Relaxed structures from a DFT study of these cases:
- a Si vacancy with added 2 H near the interface of amorphous SiO2 on amorphous InGaZnO4
- a Si vacancy near the interface of amorphous SiO2 on amorphous InGaZnO4

They can include metastable forms and reference structures, such as a clean host or a free molecule. Learned potentials proposed many of the starting structures, and made any amorphous part.

A periodic cell (Ga20H2In20O150Si34Zn20, charge +3, net moment 1 μB), relaxed in r2SCAN:
246
Lattice="11 0 0 0 11 0 0 0 26.3236" pbc="T T T"
O 6.878 4.579 0.029
Si 9.314 10.128 0.088
O 4.706 10.311 0.12
O 7.619 10.013 0.173
O 6.713 1.929 0.417
O 9.773 0.584 0.48
Zn 8.841 2.179 0.532
Zn 0.459 5.817 0.527
O 1.546 7.503 0.502
O 4.631 3.791 0.579
Ga 6.261 0.191 0.712
O 2.127 2.543 0.729
O 2.041 10.436 0.834
In 5.393 5.846 0.909
O 9.56 6.059 0.988
O 6.627 7.522 1.137
O 10.003 9.072 1.148
Ga 0.893 8.784 1.832
Zn 3.018 3.908 1.945
In 8.621 7.607 1.858
O 9.091 3.292 2.102
In 1.87 1.051 2.191
O 1.087 4.79 2.172
O 6.03 10.86 2.494
Zn 4.602 9.437 2.634
O 4.3 5.461 2.678
Ga 10.71 3.678 2.819
O 2.71 8.489 2.796
O 10.964 7.567 3.089
O 6 2.902 3.188
O 0.686 10.281 3.192
Zn 7.854 2.566 3.32
O 3.474 10.973 3.35
O 0.47 2.098 3.383
O 3.148 2.568 3.435
O 8.141 8.601 3.627
Zn 3.674 7.039 3.719
Ga 5.557 4.579 3.775
Zn 0.831 5.992 3.808
Zn 7.443 10.367 3.773
O 7.013 5.707 3.878
In 5.004 1.266 3.998
Ga 2.242 9.822 4.096
O 8.537 0.963 4.17
O 5.118 8.303 4.251
O 10.359 4.619 4.45
In 10.599 0.654 4.621
Zn 6.842 7.492 4.808
In 9.939 8.287 4.759
O 2.396 6.22 4.945
Ga 2.485 2.23 5.138
In 8.408 5.002 5.304
O 6.237 10.962 5.267
O 4.788 4.634 5.446
O 1.604 0.632 5.485
O 7.296 3.246 5.632
O 2.585 9.102 5.706
O 8.602 7.007 5.841
O 9.954 10.052 5.787
O 4.16 1.83 5.92
Zn 5.072 9.407 5.924
O 0.188 7.225 6.126
In 7.825 1.224 6.245
O 1.816 3.625 6.185
Zn 10.867 3.779 6.229
Ga 3.142 4.982 6.237
O 10.041 1.979 6.355
Ga 1.945 7.56 6.466
Ga 5.668 3.583 6.756
O 6.204 8.044 6.937
O 9.47 4.859 7.269
In 2.044 10.553 7.276
O 3.154 6.465 7.393
Ga 9.947 6.752 7.441
O 4.244 10.183 7.54
O 6.155 1.893 7.582
Ga 4.537 1.011 7.661
Zn 9.874 10.006 7.717
O 3.982 3.979 7.801
O 6.55 4.959 7.754
O 7.843 10.748 7.907
Zn 5.312 6.558 7.971
Ga 7.421 8.856 8.048
O 1.657 8.676 8.208
Zn 10.598 1.786 8.305
O 8.715 2.315 8.292
O 9.167 8.252 8.274
O 0.316 0.031 8.438
O 2.797 1.313 8.393
Ga 2.536 3.143 8.543
Ga 8.028 4.089 8.514
O 0.331 6.267 8.729
O 0.702 3.347 8.825
Ga 7.011 1.069 9.249
In 2.257 7.002 9.368
O 4.438 7.525 9.463
O 5.149 0.622 9.64
Ga 10.784 4.779 9.604
In 4.745 9.547 9.683
O 6.985 2.982 9.834
O 6.811 8.905 9.797
O 8.938 4.977 9.892
Zn 0.891 9.594 9.916
O 3.361 3.122 10.323
Zn 5.238 3.773 10.256
O 2.862 10.082 10.69
In 3.102 1.107 10.803
O 6.09 5.58 10.763
O 3.157 5.774 10.767
O 10.277 10.188 10.81
O 7.738 0.46 10.878
O 1.339 8.03 11.12
In 8.359 9.405 11.11
Ga 7.885 5.728 11.242
Ga 4.687 6.686 11.233
O 9.791 2.413 11.332
O 0.47 4.942 11.319
Zn 2.327 4.248 11.545
Ga 10.552 0.774 11.727
In 7.797 2.386 11.792
O 8.733 7.282 11.762
O 1.254 1.505 11.854
O 4.72 8.477 11.987
O 5.664 2.622 12.099
In 0.279 6.819 12.407
Zn 10.469 3.789 12.534
O 7.799 4.468 12.624
In 2.638 8.926 12.653
O 3.606 1.178 12.925
O 4.544 5.708 13.12
O 5.987 0.273 13.337
Si 5.095 1.638 13.332
O 7.446 9.205 13.326
Ga 5.607 9.443 13.314
O 9.86 10.95 13.332
O 2.42 4.14 13.484
O 2.195 6.868 13.476
In 5.977 4.257 13.573
O 10.223 5.485 13.628
O 10.474 8.351 13.647
Zn 8.627 7.715 13.72
O 1.377 10.207 13.732
In 1.831 1.908 13.897
Si 3.085 5.579 13.939
O 8.21 1.987 14.007
Zn 7.899 0.064 14.056
O 10.829 2.677 14.084
Si 10.843 9.863 14.097
O 4.154 9.243 14.458
O 5.244 2.638 14.582
Si 9.451 2.512 14.938
O 6.107 7.02 14.867
Si 9.821 5.37 15.182
O 6.179 5.895 15.304
O 8.752 6.641 15.373
O 9.026 3.997 15.482
O 3.448 5.622 15.517
O 10.374 10.002 15.657
O 2.255 1.741 15.827
O 0.104 5.541 16.113
Si 4.254 9.655 16.053
O 5.456 10.743 16.097
O 9.783 1.541 16.182
H 8.172 6.759 16.166
O 7.935 10.797 16.366
Si 9.559 0.004 16.627
O 2.92 10.297 16.668
O 4.815 8.389 16.879
O 4.503 3.758 17.022
Si 3.611 5.092 17.047
Si 2.556 0.853 17.111
Si 6.547 0.229 17.184
O 6.371 1.82 17.386
O 7.011 6.943 17.452
Si 0.612 5.447 17.644
O 2.129 4.875 17.66
Si 4.999 2.53 17.943
O 3.835 1.409 17.961
O 4.466 6.133 17.961
Si 5.475 7.383 17.951
O 1.296 0.843 18.119
H 7.584 6.896 18.227
O 0.58 6.962 18.22
O 9.934 10.735 18.153
O 10.585 4.522 18.477
O 6.453 10.48 18.61
Si 10.966 0.679 19.007
O 10.131 2.045 19.223
O 5.359 3.09 19.416
O 5.817 8.068 19.376
O 2.606 8.084 19.532
Si 1.153 7.371 19.673
Si 10.358 3.543 19.755
Si 5.868 9.637 19.874
O 4.321 9.952 20.225
O 0.322 0.024 20.42
O 3.138 4.045 20.408
O 0.161 8.399 20.43
O 1.32 6.018 20.526
O 0.679 3.497 20.667
Si 4.711 3.858 20.674
O 9.113 4.077 20.661
Si 3.33 8.807 20.803
O 5.307 5.361 20.851
Si 1.78 4.578 21.078
O 6.706 9.876 21.216
Si 0.616 9.707 21.296
O 4.064 7.655 21.684
O 2.186 9.546 21.665
O 4.944 3.02 22.029
Si 5.029 6.412 22.056
Si 8.818 3.977 22.255
O 6.481 6.993 22.415
O 7.525 3.062 22.522
O 1.925 4.728 22.672
O 10.83 9.817 22.678
O 8.894 8.069 22.841
Si 6.752 10.411 22.772
O 6.063 0.865 22.909
Si 6.1 2.464 23.008
O 10.162 3.438 22.971
O 8.548 5.435 22.972
O 8.338 10.64 23.061
Si 7.86 6.898 23.21
O 4.374 5.577 23.31
Si 9.435 9.508 23.387
O 6.092 9.392 23.819
Si 2.924 5.07 23.88
O 5.771 2.94 24.527
Si 10.559 3.456 24.544
O 2.359 6.357 24.71
O 0.719 2.366 24.815
O 2.96 3.711 24.785
O 7.581 6.929 24.822
O 9.698 9.491 24.975
O 2.808 9.112 25.079
O 2.966 0.936 25.163
O 10.889 4.944 25.153
O 9.108 3.193 25.273
Si 2.225 2.392 25.428
In 8.701 5.281 25.633
In 6.189 8.472 25.608
Si 2.745 7.59 25.687
Si 3.114 10.486 25.918
Si 5.939 3.251 26.101
O 4.303 7.31 26.163

A periodic cell (Ga20H2In20O150Si34Zn20, charge +3, net moment 1 μB), relaxed in r2SCAN:
246
Lattice="11 0 0 0 11 0 0 0 26.3236" pbc="T T T"
Si 9.317 10.098 0.069
O 4.752 10.286 0.096
O 7.632 9.989 0.157
O 6.749 1.907 0.449
O 9.764 0.563 0.487
Zn 0.471 5.809 0.54
O 1.565 7.492 0.52
Zn 8.845 2.164 0.618
O 4.67 3.765 0.588
Ga 6.287 0.167 0.73
O 2.189 2.528 0.736
O 2.092 10.422 0.84
In 5.421 5.815 0.893
O 9.555 6.031 0.974
O 6.63 7.505 1.146
O 10.013 9.06 1.139
In 8.623 7.591 1.856
Ga 0.946 8.77 1.864
Zn 3.046 3.894 1.963
In 1.932 1.038 2.197
O 9.069 3.268 2.172
O 1.096 4.772 2.167
O 6.068 10.82 2.507
O 4.32 5.45 2.671
Zn 4.647 9.408 2.687
Ga 10.726 3.664 2.836
O 2.744 8.486 2.837
O 10.982 7.545 3.078
O 5.994 2.893 3.172
O 0.733 10.261 3.187
O 0.46 2.054 3.301
O 3.155 2.548 3.447
O 3.532 10.958 3.358
Zn 7.849 2.595 3.468
O 8.16 8.58 3.63
Zn 3.708 7.021 3.726
Ga 5.569 4.57 3.782
Zn 0.843 5.969 3.81
Zn 7.479 10.35 3.804
O 7.029 5.69 3.907
In 5.051 1.249 4.029
Ga 2.28 9.851 4.141
O 8.562 0.937 4.175
O 5.147 8.28 4.302
O 10.369 4.617 4.445
In 10.648 0.646 4.615
Zn 6.869 7.473 4.848
In 9.961 8.26 4.756
O 2.415 6.202 4.939
Ga 2.546 2.22 5.172
O 6.285 10.947 5.286
O 4.787 4.618 5.446
In 8.415 4.995 5.362
O 1.694 0.587 5.453
O 7.331 3.203 5.556
O 2.614 9.087 5.739
O 10.019 10.026 5.765
O 8.621 7.004 5.851
O 4.219 1.84 5.951
Zn 5.125 9.398 5.979
O 0.202 7.215 6.139
O 1.826 3.619 6.154
Zn 10.884 3.754 6.219
In 7.929 1.241 6.295
O 10.138 1.931 6.275
Ga 3.151 4.968 6.271
Ga 1.967 7.52 6.405
Ga 5.647 3.553 6.753
O 6.245 8.025 6.981
O 9.504 4.825 7.265
In 2.104 10.561 7.298
O 3.138 6.48 7.399
Ga 9.973 6.722 7.467
O 6.19 1.905 7.572
O 4.284 10.182 7.573
Ga 4.594 1.002 7.747
O 6.588 4.931 7.696
Zn 9.91 9.98 7.687
O 3.958 3.984 7.808
O 7.901 10.722 7.896
Zn 5.379 6.541 8.051
Ga 7.46 8.857 8.089
Zn 10.528 1.801 8.252
O 9.21 8.24 8.277
O 1.635 8.739 8.28
O 0.327 0.054 8.421
O 2.839 1.315 8.42
O 8.653 2.248 8.366
Ga 2.54 3.133 8.601
Ga 7.987 4.013 8.579
O 0.356 6.248 8.738
O 0.695 3.326 8.845
Ga 7.13 1.165 9.218
In 2.266 7.035 9.358
O 4.447 7.538 9.486
Ga 10.769 4.769 9.613
O 5.241 0.63 9.659
O 6.861 8.911 9.837
In 4.796 9.559 9.789
O 6.891 3.043 9.897
O 8.921 5.01 9.852
Zn 0.864 9.636 9.911
O 3.333 3.153 10.382
Zn 5.205 3.799 10.44
O 2.886 10.139 10.742
O 6.091 5.641 10.801
O 3.101 5.809 10.782
O 10.291 10.294 10.787
O 7.782 0.492 10.88
In 3.127 1.15 10.931
O 1.309 8.106 11.108
Ga 7.903 5.781 11.229
In 8.394 9.413 11.176
O 9.759 2.475 11.345
Ga 4.652 6.691 11.298
O 0.374 4.985 11.357
Zn 2.233 4.292 11.562
O 8.848 7.298 11.716
Ga 10.569 0.87 11.764
In 7.752 2.424 11.813
O 1.254 1.606 11.89
O 4.715 8.494 12.01
O 5.67 2.688 12.195
In 0.204 6.899 12.4
Zn 10.247 3.937 12.58
O 7.888 4.471 12.571
In 2.639 8.973 12.703
O 3.585 1.339 13.04
O 4.457 5.616 13.088
O 7.511 9.308 13.227
O 9.837 0.032 13.311
O 5.921 0.292 13.428
Si 5.107 1.718 13.439
Ga 5.635 9.357 13.434
O 2.277 4.207 13.504
O 2.163 6.91 13.469
O 10.411 8.428 13.643
In 6.09 4.405 13.711
O 10.148 5.618 13.698
O 1.332 10.263 13.693
Zn 8.578 7.708 13.752
In 1.773 2.092 13.937
O 6.759 6.61 13.923
Zn 7.857 0.117 14.047
O 8.145 2.04 14.017
Si 3.033 5.601 13.951
O 10.721 2.78 14.077
Si 10.807 9.936 14.081
O 5.843 7.439 14.398
O 4.034 9.363 14.446
O 5.316 2.751 14.662
Si 9.363 2.595 14.957
Si 9.776 5.443 15.259
O 8.903 4.088 15.472
O 3.423 5.615 15.525
O 8.836 6.771 15.571
O 10.364 10.107 15.643
O 2.146 2.016 15.886
H 6.18 6.907 16.029
O 0.103 5.438 16.137
Si 4.065 9.748 16.05
O 9.705 1.63 16.202
O 5.399 10.67 16.156
H 8.17 6.821 16.294
O 7.899 10.826 16.326
O 2.758 10.526 16.548
Si 9.515 0.074 16.613
O 6.525 6.982 16.932
O 4.562 3.818 17.049
O 4.345 8.467 16.972
Si 2.455 1.042 17.109
Si 3.552 5.067 17.058
Si 6.517 0.212 17.181
O 6.332 1.801 17.372
O 2.087 4.716 17.651
Si 0.605 5.365 17.667
Si 5.221 7.426 17.849
Si 4.997 2.553 17.947
O 3.774 1.497 17.955
O 4.246 6.159 18.033
O 1.214 1.003 18.141
O 9.89 10.79 18.136
O 0.651 6.891 18.212
O 10.548 4.502 18.529
O 6.502 10.49 18.62
Si 10.905 0.717 19.026
O 5.836 8.041 19.213
O 10.033 2.042 19.334
O 5.375 3.059 19.437
O 2.637 8.07 19.536
Si 1.201 7.328 19.663
Si 10.312 3.548 19.817
Si 5.907 9.569 19.817
O 4.371 9.917 20.199
O 3.121 3.938 20.434
O 0.2 8.353 20.414
O 0.31 10.986 20.389
O 1.387 5.987 20.534
O 0.643 3.49 20.715
Si 4.703 3.817 20.685
O 9.093 4.112 20.744
Si 3.361 8.804 20.794
O 5.25 5.336 20.85
Si 1.788 4.536 21.094
O 6.736 9.752 21.182
Si 0.635 9.678 21.262
O 2.21 9.558 21.638
O 4.103 7.665 21.69
O 4.959 3.002 22.053
Si 5.033 6.395 22.052
Si 8.816 3.947 22.327
O 6.513 6.919 22.397
O 7.535 3.02 22.591
O 1.938 4.702 22.689
O 10.851 9.773 22.651
Si 6.765 10.34 22.717
O 6.076 0.801 22.825
O 8.926 8.013 22.857
Si 6.101 2.393 23.01
O 10.159 3.388 23.028
O 8.348 10.586 23.019
O 8.551 5.384 23.113
Si 7.861 6.877 23.238
O 4.384 5.585 23.329
Si 9.458 9.473 23.36
O 6.111 9.342 23.788
Si 2.94 5.059 23.888
O 5.761 2.808 24.548
Si 10.6 3.411 24.585
O 2.357 6.334 24.729
O 0.771 2.337 24.837
O 2.999 3.701 24.796
O 7.572 6.946 24.847
O 9.724 9.499 24.953
O 2.832 9.09 25.084
O 3.014 0.918 25.164
O 10.913 4.918 25.165
Si 2.282 2.375 25.437
O 9.176 3.15 25.367
In 8.715 5.268 25.589
In 6.172 8.468 25.607
Si 2.759 7.571 25.695
Si 3.152 10.466 25.915
Si 5.961 3.204 26.097
O 4.315 7.283 26.166
O 6.895 4.547 26.289

A periodic cell (Ga20H2In20O150Si34Zn20, charge +3, net moment 1 μB), relaxed in r2SCAN:
246
Lattice="11 0 0 0 11 0 0 0 26.3236" pbc="T T T"
Si 9.329 10.09 0.073
O 4.766 10.28 0.092
O 7.644 9.981 0.164
O 9.778 0.556 0.484
O 6.76 1.897 0.451
Zn 0.484 5.803 0.525
O 1.58 7.486 0.529
Zn 8.853 2.153 0.613
O 4.681 3.756 0.586
Ga 6.298 0.157 0.736
O 2.203 2.513 0.731
O 2.11 10.412 0.842
In 5.438 5.804 0.889
O 9.569 6.025 0.971
O 6.643 7.496 1.149
O 10.026 9.054 1.144
In 8.635 7.585 1.854
Ga 0.962 8.768 1.87
Zn 3.063 3.877 1.956
O 1.104 4.752 2.145
In 1.947 1.028 2.196
O 9.075 3.255 2.169
O 6.079 10.809 2.513
O 4.34 5.436 2.667
Zn 4.658 9.404 2.706
Ga 10.735 3.647 2.827
O 2.754 8.484 2.854
O 10.996 7.541 3.081
O 6.004 2.884 3.175
O 0.746 10.256 3.187
O 0.475 2.044 3.297
O 3.166 2.539 3.448
O 3.545 10.953 3.369
Zn 7.859 2.588 3.47
O 8.168 8.571 3.629
Zn 3.732 7.009 3.699
Ga 5.584 4.559 3.787
Zn 0.846 5.947 3.767
Zn 7.491 10.344 3.813
O 7.043 5.681 3.911
In 5.066 1.241 4.04
O 8.569 0.932 4.178
Ga 2.286 9.859 4.159
O 5.154 8.27 4.319
O 10.383 4.608 4.434
In 10.657 0.644 4.613
Zn 6.879 7.462 4.849
In 9.966 8.253 4.755
O 2.431 6.154 4.894
Ga 2.555 2.204 5.171
O 6.298 10.938 5.295
In 8.433 4.988 5.367
O 1.712 0.564 5.453
O 4.805 4.611 5.454
O 7.346 3.201 5.557
O 2.592 9.068 5.756
O 10.029 10.02 5.76
O 8.631 6.998 5.857
O 4.228 1.835 5.954
Zn 5.15 9.391 5.995
O 0.206 7.221 6.145
O 1.839 3.601 6.16
Zn 10.896 3.743 6.212
In 7.959 1.252 6.311
O 10.172 1.919 6.271
Ga 3.169 4.939 6.284
Ga 1.986 7.446 6.286
Ga 5.666 3.548 6.759
O 6.263 8.016 6.997
O 9.527 4.819 7.265
In 2.107 10.552 7.31
O 3.089 6.468 7.382
Ga 9.98 6.718 7.473
O 6.197 1.904 7.572
O 4.29 10.179 7.569
O 6.61 4.923 7.703
Zn 9.908 9.982 7.675
Ga 4.601 0.999 7.755
O 3.971 3.981 7.822
O 7.912 10.716 7.898
Zn 5.459 6.531 8.108
Ga 7.472 8.861 8.1
Zn 10.532 1.815 8.26
O 9.221 8.241 8.28
O 0.313 0.052 8.438
O 2.841 1.311 8.423
O 8.649 2.233 8.366
O 1.644 8.804 8.387
Ga 2.546 3.128 8.61
Ga 7.992 3.99 8.6
O 0.351 6.261 8.753
O 0.704 3.331 8.86
Ga 7.142 1.171 9.228
In 2.269 7.043 9.335
O 4.453 7.533 9.475
Ga 10.772 4.776 9.62
O 5.248 0.627 9.653
O 6.864 8.907 9.845
In 4.796 9.559 9.798
O 6.883 3.045 9.911
O 8.922 5.012 9.854
Zn 0.83 9.644 9.929
O 3.332 3.159 10.393
Zn 5.205 3.8 10.45
O 6.09 5.655 10.784
O 3.085 5.83 10.787
O 2.913 10.152 10.786
O 10.306 10.3 10.832
O 7.791 0.494 10.889
In 3.135 1.16 10.959
O 1.305 8.122 11.115
Ga 7.9 5.789 11.228
In 8.387 9.426 11.19
Ga 4.648 6.694 11.302
O 9.755 2.487 11.361
O 0.367 4.995 11.368
Zn 2.226 4.302 11.564
O 8.846 7.307 11.719
Ga 10.57 0.89 11.793
In 7.744 2.422 11.82
O 1.257 1.624 11.907
O 4.724 8.489 12.016
O 5.664 2.69 12.211
In 0.203 6.91 12.408
Zn 10.229 3.954 12.59
O 7.883 4.478 12.571
In 2.644 8.99 12.713
O 3.583 1.35 13.069
O 4.459 5.616 13.084
O 7.513 9.315 13.24
O 9.836 0.046 13.335
O 5.921 0.297 13.441
Ga 5.638 9.36 13.44
Si 5.108 1.725 13.461
O 2.276 4.221 13.508
O 2.168 6.922 13.472
In 6.093 4.407 13.724
O 10.139 5.633 13.708
O 10.408 8.438 13.652
O 1.331 10.271 13.704
Zn 8.578 7.71 13.758
O 6.761 6.61 13.932
In 1.772 2.114 13.953
O 8.142 2.052 14.028
Si 3.037 5.61 13.952
Zn 7.855 0.126 14.063
O 10.717 2.796 14.086
Si 10.808 9.943 14.095
O 5.842 7.439 14.402
O 4.039 9.368 14.452
O 5.323 2.757 14.683
Si 9.361 2.605 14.967
Si 9.773 5.454 15.271
O 8.901 4.098 15.484
O 3.432 5.62 15.526
O 8.837 6.782 15.586
O 10.37 10.111 15.658
O 2.139 2.031 15.903
H 6.178 6.905 16.035
O 0.106 5.446 16.14
Si 4.068 9.757 16.056
O 9.708 1.637 16.209
O 5.404 10.675 16.165
H 8.168 6.83 16.307
O 7.904 10.832 16.333
O 2.761 10.539 16.549
Si 9.52 0.081 16.623
O 6.523 6.989 16.937
O 4.343 8.476 16.98
Si 2.457 1.051 17.118
O 4.568 3.826 17.058
Si 3.557 5.072 17.06
Si 6.522 0.216 17.189
O 6.338 1.806 17.379
O 2.091 4.719 17.65
Si 0.61 5.371 17.669
Si 5.219 7.433 17.854
O 3.779 1.504 17.96
Si 5.003 2.559 17.953
O 4.245 6.167 18.037
O 9.892 10.797 18.146
O 1.221 1.002 18.155
O 0.662 6.896 18.215
O 10.552 4.509 18.531
O 6.509 10.493 18.626
Si 10.908 0.721 19.037
O 5.839 8.044 19.218
O 10.039 2.049 19.339
O 5.383 3.061 19.443
O 2.648 8.078 19.542
Si 1.213 7.333 19.666
Si 10.316 3.555 19.819
Si 5.916 9.571 19.823
O 4.382 9.923 20.212
O 3.126 3.932 20.437
O 0.21 8.357 20.417
O 0.308 10.99 20.401
O 1.402 5.992 20.536
O 0.646 3.498 20.718
Si 4.707 3.817 20.69
O 9.096 4.118 20.744
Si 3.37 8.809 20.802
O 5.249 5.337 20.855
Si 1.795 4.539 21.096
O 6.75 9.747 21.186
Si 0.642 9.68 21.268
O 2.217 9.564 21.643
O 4.109 7.668 21.699
O 4.965 3.001 22.058
Si 5.038 6.396 22.058
Si 8.821 3.944 22.327
O 6.52 6.915 22.399
O 7.541 3.015 22.587
O 1.946 4.703 22.692
O 10.86 9.767 22.659
Si 6.775 10.336 22.72
O 6.084 0.795 22.823
O 8.932 8.008 22.86
Si 6.108 2.387 23.009
O 10.165 3.38 23.025
O 8.358 10.582 23.027
O 8.557 5.378 23.117
Si 7.867 6.873 23.241
O 4.391 5.584 23.336
Si 9.465 9.466 23.366
O 6.121 9.337 23.792
Si 2.948 5.052 23.892
O 5.772 2.799 24.548
Si 10.608 3.402 24.581
O 2.365 6.322 24.742
O 0.78 2.329 24.833
O 3.009 3.69 24.792
O 7.578 6.94 24.85
O 9.732 9.486 24.959
O 2.844 9.079 25.085
O 3.021 0.905 25.158
O 10.921 4.911 25.156
Si 2.292 2.363 25.432
O 9.185 3.141 25.364
In 8.726 5.26 25.587
In 6.182 8.464 25.611
Si 2.772 7.562 25.702
Si 3.166 10.457 25.914
Si 5.973 3.194 26.097
O 4.328 7.275 26.171
O 6.909 4.535 26.288

A periodic cell (Ga20H2In20O150Si34Zn20, charge +4), relaxed in r2SCAN:
246
Lattice="11 0 0 0 11 0 0 0 26.3236" pbc="T T T"
Si 9.304 10.105 0.076
O 4.74 10.282 0.112
O 7.62 9.99 0.166
O 9.751 0.568 0.503
O 6.744 1.909 0.457
Zn 0.467 5.815 0.537
O 1.563 7.494 0.521
Zn 8.836 2.172 0.627
O 4.664 3.766 0.59
Ga 6.277 0.17 0.734
O 2.185 2.534 0.736
O 2.076 10.419 0.842
In 5.414 5.817 0.886
O 9.552 6.035 0.972
O 6.626 7.506 1.145
O 10.005 9.062 1.139
In 8.614 7.593 1.854
Ga 0.94 8.781 1.854
Zn 3.038 3.899 1.961
In 1.915 1.043 2.191
O 9.056 3.275 2.185
O 1.087 4.776 2.168
O 6.061 10.827 2.515
O 4.314 5.457 2.668
Zn 4.636 9.417 2.671
Ga 10.716 3.671 2.84
O 2.75 8.495 2.836
O 10.983 7.553 3.076
O 5.99 2.904 3.177
O 0.725 10.263 3.192
O 0.449 2.058 3.303
O 3.524 10.968 3.355
O 3.146 2.555 3.451
Zn 7.844 2.598 3.483
O 8.154 8.591 3.633
Zn 3.702 7.026 3.723
Ga 5.563 4.583 3.782
Zn 0.841 5.974 3.804
Zn 7.469 10.357 3.812
O 7.023 5.704 3.918
In 5.042 1.257 4.025
Ga 2.274 9.858 4.139
O 8.548 0.938 4.194
O 5.151 8.282 4.299
O 10.366 4.624 4.452
In 10.643 0.654 4.622
In 9.966 8.273 4.75
O 2.408 6.213 4.94
Zn 6.869 7.485 4.861
Ga 2.543 2.227 5.177
O 6.273 10.95 5.291
O 4.784 4.627 5.447
In 8.411 4.999 5.366
O 1.691 0.594 5.455
O 7.328 3.206 5.554
O 2.625 9.094 5.737
O 8.614 7.016 5.841
O 10.022 10.031 5.771
O 4.221 1.849 5.953
Zn 5.106 9.4 5.973
O 0.193 7.225 6.142
O 1.825 3.622 6.169
Zn 10.88 3.762 6.223
In 7.923 1.252 6.315
O 10.128 1.94 6.282
Ga 3.147 4.979 6.269
Ga 1.961 7.532 6.409
Ga 5.642 3.561 6.754
O 6.246 8.028 6.974
O 9.495 4.841 7.272
In 2.099 10.566 7.298
O 3.132 6.486 7.4
Ga 9.976 6.731 7.478
O 6.192 1.919 7.585
O 4.289 10.191 7.569
Ga 4.596 1.012 7.748
O 6.589 4.938 7.695
Zn 9.909 9.986 7.691
O 3.958 3.994 7.806
O 7.9 10.732 7.909
Zn 5.381 6.537 8.056
Ga 7.457 8.868 8.09
Zn 10.521 1.801 8.252
O 9.203 8.246 8.277
O 1.631 8.738 8.271
O 0.326 0.06 8.424
O 2.835 1.32 8.418
O 8.652 2.265 8.382
Ga 2.533 3.143 8.586
Ga 7.983 4.029 8.591
O 0.349 6.25 8.745
O 0.689 3.327 8.844
Ga 7.126 1.173 9.252
In 2.259 7.034 9.357
O 4.441 7.545 9.478
Ga 10.765 4.767 9.618
O 5.226 0.641 9.661
O 6.85 8.92 9.836
In 4.789 9.568 9.77
O 6.897 3.057 9.917
O 8.92 5.01 9.879
Zn 0.858 9.633 9.907
O 3.335 3.155 10.371
Zn 5.206 3.799 10.453
O 2.885 10.127 10.736
O 6.087 5.652 10.773
O 3.111 5.81 10.777
O 10.284 10.28 10.786
O 7.782 0.521 10.909
In 3.117 1.144 10.895
O 1.303 8.099 11.107
Ga 7.89 5.779 11.249
In 8.372 9.443 11.177
O 0.407 4.99 11.347
Ga 4.654 6.697 11.281
O 9.77 2.495 11.383
Zn 2.259 4.288 11.558
O 8.815 7.307 11.745
Ga 10.545 0.857 11.751
In 7.763 2.458 11.845
O 1.242 1.581 11.878
O 4.713 8.483 12.018
O 5.664 2.707 12.208
In 0.192 6.897 12.394
Zn 10.389 3.891 12.601
O 7.809 4.512 12.624
In 2.625 8.966 12.693
O 3.589 1.313 13.003
O 4.453 5.627 13.098
O 7.486 9.297 13.25
O 9.828 0.013 13.31
O 5.938 0.306 13.399
Si 5.097 1.713 13.423
Ga 5.622 9.402 13.404
O 2.287 4.174 13.499
O 2.151 6.896 13.464
O 10.17 5.575 13.679
O 10.419 8.415 13.662
O 1.333 10.266 13.7
In 6.045 4.398 13.767
Zn 8.571 7.728 13.752
In 1.784 2.008 13.934
Si 3.016 5.585 13.947
O 8.165 2.043 14.037
Zn 7.862 0.12 14.06
O 10.764 2.752 14.126
O 6.707 6.621 14.141
Si 10.808 9.929 14.088
O 4.039 9.394 14.428
O 5.75 7.404 14.456
O 5.284 2.721 14.673
Si 9.385 2.585 14.981
Si 9.779 5.434 15.237
O 8.924 4.078 15.491
O 3.396 5.589 15.52
O 8.799 6.747 15.527
O 10.373 10.107 15.65
O 2.224 1.772 15.856
Si 4.183 9.704 16.037
O 0.09 5.483 16.135
O 5.412 10.759 16.116
O 9.719 1.626 16.231
H 8.058 6.739 16.188
O 7.91 10.833 16.325
Si 9.527 0.067 16.629
O 2.874 10.334 16.717
O 4.76 8.376 16.757
O 4.538 3.817 17.076
Si 3.527 5.069 17.059
Si 6.531 0.245 17.171
Si 2.515 0.894 17.152
O 6.685 6.584 17.172
O 6.353 1.833 17.384
O 2.061 4.723 17.65
Si 0.582 5.388 17.669
H 7.008 5.888 17.759
Si 5.345 7.325 17.833
O 3.804 1.456 17.978
Si 4.995 2.546 17.963
O 4.211 6.196 18.008
O 1.253 0.897 18.154
O 0.63 6.908 18.219
O 9.892 10.77 18.151
O 10.52 4.52 18.521
O 6.492 10.491 18.591
Si 10.921 0.689 19.034
O 5.849 8.04 19.195
O 10.078 2.043 19.293
O 5.378 3.067 19.445
O 2.625 8.087 19.516
Si 1.192 7.344 19.666
Si 10.317 3.545 19.804
Si 5.906 9.572 19.795
O 4.369 9.917 20.167
O 3.124 3.956 20.434
O 0.195 8.363 20.428
O 0.291 10.995 20.423
O 1.391 6.002 20.532
O 0.644 3.506 20.704
Si 4.702 3.822 20.694
O 9.085 4.085 20.73
O 5.267 5.339 20.841
Si 3.359 8.81 20.774
Si 1.786 4.55 21.093
O 6.728 9.757 21.164
Si 0.639 9.681 21.282
O 2.22 9.565 21.632
O 4.107 7.668 21.662
Si 5.035 6.402 22.041
O 4.952 3.007 22.061
Si 8.811 3.942 22.319
O 6.513 6.93 22.39
O 7.529 3.02 22.592
O 1.93 4.704 22.69
O 10.868 9.764 22.679
Si 6.769 10.344 22.7
O 6.075 0.801 22.816
O 8.929 8.013 22.858
Si 6.097 2.392 23.011
O 10.154 3.385 23.025
O 8.355 10.586 22.994
O 8.549 5.384 23.095
Si 7.862 6.877 23.23
O 4.377 5.593 23.314
Si 9.459 9.473 23.361
O 6.123 9.346 23.782
Si 2.938 5.062 23.883
O 5.758 2.8 24.552
Si 10.6 3.412 24.579
O 2.354 6.332 24.731
O 0.773 2.343 24.834
O 3.003 3.704 24.793
O 7.566 6.942 24.839
O 9.702 9.511 24.957
O 2.826 9.092 25.085
O 3.011 0.919 25.172
O 10.905 4.924 25.158
Si 2.283 2.38 25.436
O 9.182 3.157 25.376
In 8.707 5.271 25.587
In 6.172 8.469 25.601
Si 2.756 7.572 25.693
Si 3.143 10.466 25.919
Si 5.957 3.203 26.098
O 4.314 7.286 26.16
O 6.89 4.546 26.29
